Task: estimate the DFT (PBEsol) result for MoSi$_{2}$ (C11b), (103)[010] symmetric tilt GB, Ti on Mo site (one segregated atom for every 0.99 nm² of boundary) (remark: not checked against measurements).
Answer: solute segregation energy to the energetically preferred site from a substitutional site in bulk MoSi$_{2}$ (negative if bound) -0.45 eV